DFT results

| Formula | Space group | System | Functional | Remark | Result |
|---|---|---|---|---|---|
| Au$_{2}$SeCl$_{2}$ | P$\bar{1}$ | - | r²SCAN | doubtful: the gap is so narrow that the bands may be inverted | hole mass (harmonic mean over directions) 0.596 m_e |
| Sc4HfTiO10 | Cm | neutral Sc vacancy (site 3 of 4), 48-atom cell | r²SCAN | - | mean outward shift of the defect site's first shell of neighbours 0.148 Å; largest shift of a host atom 0.234 Å |